Relaxed structures from a DFT study of these cases, among others:
- the reaction HBr(g) → HBr(surface, split or whole) on initially bare amorphous Al2O3, after adsorbing 0.9 HBr per nm²
- the reaction HBr(g) → HBr(surface, split or whole) on initially bare amorphous Al2O3, after adsorbing 2.7 HBr per nm²
- the removal of one surface atom as AlBr3(g) on initially bare amorphous Al2O3, after adsorbing 2.7 HBr per nm²
- the removal of one surface atom as H2O(g) on initially bare amorphous Al2O3, after adsorbing 2.7 HBr per nm²
- the reaction HBr(g) → HBr(surface, split or whole) on initially bare amorphous Al2O3, after adsorbing 5.4 HBr per nm²
- the removal of one surface atom as AlBr3(g) on initially bare amorphous Al2O3, after adsorbing 5.4 HBr per nm²
- the removal of one surface atom as H2O(g) on initially bare amorphous Al2O3, after adsorbing 5.4 HBr per nm²
- the reaction HBr(g) → HBr(surface, split or whole) on initially bare amorphous Al2O3, after adsorbing 7.2 HBr per nm²

They can include metastable forms and reference structures, such as a clean host or a free molecule. Learned potentials proposed many of the starting structures, and made any amorphous part.

The surface at one coverage (Al36Br11H17O57), relaxed in r2SCAN+rVV10 with the first 52 atoms held:
121
Lattice="10.3634 0 0 -0.0736 10.699 0 0 0 30" pbc="T T F"
H 0.559 4.656 2
H 9.607 0.713 2.199
H 5.632 10.403 2.731
O 0.467 5.129 2.829
O 9.748 10.666 2.761
H 9.216 6.821 3.071
O 5.081 10.394 3.52
H 5.85 3.325 3.611
H 1.074 0.032 3.696
O 8.667 6.339 3.703
O 9.895 2.857 3.856
O 7.309 9.059 3.923
O 7.394 1.112 4.008
O 5.21 2.731 4.013
O 2.407 3.369 4.13
Al 9.449 4.684 4.081
Al 1.776 5.05 4.104
O 2.843 6.349 4.106
Al 8.641 10.293 4.097
O 1.708 0.529 4.281
Al 1.059 2.227 4.485
Al 5.694 1.061 4.626
O 7.882 4.029 4.639
O 9.609 8.793 4.656
Al 8.473 2.212 4.85
Al 5.698 9.097 4.78
Al 8.071 7.672 4.858
O 3.776 9.044 5.201
Al 3.864 3.176 5.336
O 0.419 4.942 5.326
O 9.387 0.712 5.424
Al 3.141 7.388 5.432
O 4.031 1.361 5.509
O 6.329 7.542 5.528
Al 2.936 10.63 5.5
O 5.972 10.427 5.972
Al 6.879 4.149 6.114
O 0.801 2.328 6.245
O 5.134 4.168 6.174
Al 10.305 8.272 6.16
O 1.593 7.613 6.329
O 9.011 7.104 6.36
O 7.605 2.534 6.503
O 2.728 4.054 6.619
Al 0.226 0.58 6.739
O 4.096 6.629 6.674
Al 0.954 4.024 6.781
O 1.936 10.629 6.955
O 7.274 5.504 7.122
Al 5.875 6.843 7.183
O 9.971 9.604 7.252
Al 4.009 4.947 7.604
Al 8.882 5.989 7.748
Al 5.879 10.191 7.66
Al 8.099 1.737 8.048
O 10.187 4.729 7.953
Al 1.915 7.206 8.044
O 6.219 8.439 8.128
O 9.816 1.345 8.167
O 7.122 0.406 8.46
O 5.213 5.987 8.622
H 3.82 8.409 8.618
O 4.41 10.566 8.6
O 2.547 5.678 8.695
O 0.289 7.461 8.691
O 2.869 8.543 8.713
Al 2.526 10.436 8.725
O 4.515 3.588 8.793
Al 10.053 9.114 8.948
O 2.228 1.526 9.147
O 7.621 2.842 9.444
O 8.584 5.809 9.537
O 0.905 10.191 9.557
Al 0.452 1.263 9.736
Al 3.439 2.567 9.737
Al 6.946 8.548 9.743
Al 9.949 4.647 9.795
Al 5.949 3.24 9.877
O 8.609 9.028 9.941
O 10.333 2.997 10.123
H 0.47 6.643 10.099
Al 5.031 0.148 10.319
Al 5.252 6.099 10.32
O 4.926 1.888 10.493
Al 2.412 5.456 10.451
O 0.697 5.814 10.629
O 9.26 0.862 10.667
O 6.589 7.149 10.692
O 2.706 3.77 10.839
O 6.377 9.913 10.754
Al 8.728 2.519 10.905
O 6.157 4.681 10.867
O 3.385 10.284 10.917
Al 7.66 5.711 11.117
O 3.724 6.434 11.129
Al 8.114 10.33 11.233
H 2.977 0.232 11.496
O 8.796 4.283 11.498
H 2.645 9.157 11.546
H 2.231 3.284 11.58
O 2.17 8.41 12.086
Br 1.481 1.467 12.413
H 9.2 4.3 12.414
Br 7.223 1.721 12.597
O 7.992 6.308 12.803
Al 3.363 7.18 12.756
H 1.593 8.836 12.752
H 8.058 7.286 12.888
Br 8.932 9.302 13.135
Br 5.113 8.286 13.625
Br 2.121 5.57 13.729
Br 9.455 3.938 14.529
Br 5.737 4.593 14.469
Al 7.795 5.562 14.477
Br 4.1 1.204 14.662
H 2.591 10.143 15.173
H 7.847 10.331 15.222
Br 1.596 9.097 15.311
H 5.325 0.871 15.361
Br 8.173 7.166 16.024
Br 7.451 0.409 16.329

The surface at one coverage (Al36Br11H17O57), relaxed in r2SCAN+rVV10 with the first 52 atoms held:
121
Lattice="10.3634 0 0 -0.0736 10.699 0 0 0 30" pbc="T T F"
H 0.559 4.656 2
H 9.607 0.713 2.199
H 5.632 10.403 2.731
O 0.467 5.129 2.829
O 9.748 10.666 2.761
H 9.216 6.821 3.071
O 5.081 10.394 3.52
H 5.85 3.325 3.611
H 1.074 0.032 3.696
O 8.667 6.339 3.703
O 9.895 2.857 3.856
O 7.309 9.059 3.923
O 7.394 1.112 4.008
O 5.21 2.731 4.013
O 2.407 3.369 4.13
Al 9.449 4.684 4.081
Al 1.776 5.05 4.104
O 2.843 6.349 4.106
Al 8.641 10.293 4.097
O 1.708 0.529 4.281
Al 1.059 2.227 4.485
Al 5.694 1.061 4.626
O 7.882 4.029 4.639
O 9.609 8.793 4.656
Al 8.473 2.212 4.85
Al 5.698 9.097 4.78
Al 8.071 7.672 4.858
O 3.776 9.044 5.201
Al 3.864 3.176 5.336
O 0.419 4.942 5.326
O 9.387 0.712 5.424
Al 3.141 7.388 5.432
O 4.031 1.361 5.509
O 6.329 7.542 5.528
Al 2.936 10.63 5.5
O 5.972 10.427 5.972
Al 6.879 4.149 6.114
O 0.801 2.328 6.245
O 5.134 4.168 6.174
Al 10.305 8.272 6.16
O 1.593 7.613 6.329
O 9.011 7.104 6.36
O 7.605 2.534 6.503
O 2.728 4.054 6.619
Al 0.226 0.58 6.739
O 4.096 6.629 6.674
Al 0.954 4.024 6.781
O 1.936 10.629 6.955
O 7.274 5.504 7.122
Al 5.875 6.843 7.183
O 9.971 9.604 7.252
Al 4.009 4.947 7.604
Al 8.882 5.883 7.662
Al 5.809 10.153 7.67
Al 8.108 1.536 7.926
O 10.101 4.587 7.933
Al 2.079 7.324 8.06
O 6.201 8.453 8.143
O 9.83 1.295 8.23
O 7.387 0.01 8.359
O 2.549 5.729 8.602
O 5.284 5.886 8.645
O 3.035 8.735 8.559
Al 2.614 10.581 8.641
O 4.592 0.135 8.744
O 4.421 3.421 8.683
H 5.365 3.492 8.904
O 0.525 7.652 8.879
Al 10.2 9.278 8.927
O 2.298 1.59 9.193
O 8.723 6.012 9.409
H 3.513 8.671 9.427
Br 7.433 3.017 9.584
Al 7.154 9.032 9.617
O 1.036 10.307 9.585
Al 0.509 1.327 9.722
Al 3.451 2.65 9.943
Al 9.754 4.541 9.914
O 8.865 8.714 9.9
O 0.339 3.044 10.153
Al 5.302 6.263 10.33
Al 9.787 7.107 10.318
Al 2.333 5.534 10.369
Al 4.962 0.079 10.563
H 1.192 3.347 10.601
O 0.612 5.743 10.603
O 6.399 7.664 10.642
O 2.68 3.912 10.806
O 6.612 10.37 10.804
O 3.614 6.683 10.898
O 3.93 9.416 10.931
O 9.518 0.631 10.977
O 4.338 1.647 11.157
O 5.801 4.977 11.407
H 10.121 0.124 11.555
O 9.018 4.429 11.625
H 6.486 7.806 11.604
Al 7.942 0.392 11.842
H 8.551 3.606 11.861
H 5.077 4.596 11.939
O 9.141 7.034 12.024
Al 3.54 8.123 11.994
H 6.693 5.141 12.492
H 8.947 7.888 12.477
Br 1.399 8.382 12.72
Br 1.418 1.592 12.841
Al 3.744 1.862 12.873
Al 9.087 5.559 13.022
Br 7.315 2.21 13.057
O 7.327 5.265 13.34
H 0.621 4.07 13.355
Br 8.394 9.627 13.539
Br 5.069 7.556 13.642
O 0.212 4.845 13.777
Br 4.045 3.897 13.881
Br 4.573 0.155 14.095
H 6.822 5.667 14.057
Br 9.037 6.705 15.393
Al 0.495 5.162 15.554
Br 2.328 6.319 16.124
Br 0.02 3.256 16.643

The surface at one coverage (Al36Br11H17O57), relaxed in r2SCAN+rVV10 with the first 52 atoms held:
121
Lattice="10.3634 0 0 -0.0736 10.699 0 0 0 30" pbc="T T F"
H 0.559 4.656 2
H 9.607 0.713 2.199
H 5.632 10.403 2.731
O 0.467 5.129 2.829
O 9.748 10.666 2.761
H 9.216 6.821 3.071
O 5.081 10.394 3.52
H 5.85 3.325 3.611
H 1.074 0.032 3.696
O 8.667 6.339 3.703
O 9.895 2.857 3.856
O 7.309 9.059 3.923
O 7.394 1.112 4.008
O 5.21 2.731 4.013
O 2.407 3.369 4.13
Al 9.449 4.684 4.081
Al 1.776 5.05 4.104
O 2.843 6.349 4.106
Al 8.641 10.293 4.097
O 1.708 0.529 4.281
Al 1.059 2.227 4.485
Al 5.694 1.061 4.626
O 7.882 4.029 4.639
O 9.609 8.793 4.656
Al 8.473 2.212 4.85
Al 5.698 9.097 4.78
Al 8.071 7.672 4.858
O 3.776 9.044 5.201
Al 3.864 3.176 5.336
O 0.419 4.942 5.326
O 9.387 0.712 5.424
Al 3.141 7.388 5.432
O 4.031 1.361 5.509
O 6.329 7.542 5.528
Al 2.936 10.63 5.5
O 5.972 10.427 5.972
Al 6.879 4.149 6.114
O 0.801 2.328 6.245
O 5.134 4.168 6.174
Al 10.305 8.272 6.16
O 1.593 7.613 6.329
O 9.011 7.104 6.36
O 7.605 2.534 6.503
O 2.728 4.054 6.619
Al 0.226 0.58 6.739
O 4.096 6.629 6.674
Al 0.954 4.024 6.781
O 1.936 10.629 6.955
O 7.274 5.504 7.122
Al 5.875 6.843 7.183
O 9.971 9.604 7.252
Al 4.009 4.947 7.604
Al 8.879 5.931 7.688
Al 5.958 10.097 7.661
O 10.02 4.551 7.861
Al 8.127 1.775 8.047
Al 1.942 7.374 8.071
O 6.337 8.374 8.181
O 9.845 1.265 8.272
O 2.314 5.779 8.464
O 7.143 0.404 8.582
O 5.28 5.849 8.563
Al 2.698 10.525 8.627
O 4.529 10.592 8.552
O 2.956 8.652 8.748
O 0.383 7.633 8.837
H 3.897 8.476 8.858
Al 10.046 9.289 8.938
O 2.414 1.538 9.165
O 8.07 3.133 9.171
O 3.661 4.051 9.327
O 5.457 2.317 9.447
O 8.811 5.936 9.514
O 1.025 10.241 9.531
Al 9.441 4.2 9.634
Al 0.681 1.329 9.66
Al 7.032 8.374 9.88
O 8.762 8.633 9.921
Al 5.748 0.597 10.005
Al 3.744 2.406 9.976
O 0.494 3.145 9.987
Al 2.478 5.141 10.097
Al 5.295 5.798 10.265
Al 6.778 3.028 10.37
Al 9.969 7.148 10.463
O 6.095 9.647 10.669
O 0.845 5.681 10.775
O 6.546 6.962 10.801
H 0.833 3.239 10.902
O 3.693 6.278 10.864
O 4.217 0.904 10.971
O 6.257 4.547 11.012
H 1.064 9.094 10.974
O 6.909 1.5 11.239
O 8.719 4.179 11.389
O 0.765 8.312 11.488
H 7.747 1.14 11.573
Al 7.616 5.672 11.583
H 0.825 5.523 11.736
H 6.096 9.657 11.653
H 3.863 0.554 11.801
Br 9.956 0.874 11.799
H 3.516 6.547 11.797
O 9.006 6.752 11.961
Br 2.74 3.439 12.069
H 9.249 3.928 12.172
H 9.057 7.291 12.78
Al 1.255 8.507 13.22
Br 2.519 10.381 13.53
Br 2.585 6.681 13.761
Br 6.374 9.866 13.824
Br 6.804 5.503 13.933
H 8.537 1.731 14.149
Br 10.274 4.107 14.243
Br 9.752 8.475 14.541
O 7.776 2.165 14.566
Br 4.668 2.369 15.128
Al 8.145 3.861 15.092
Al 6.487 1.019 15.249
Br 7.146 0.272 17.263
Br 7.815 4.245 17.255
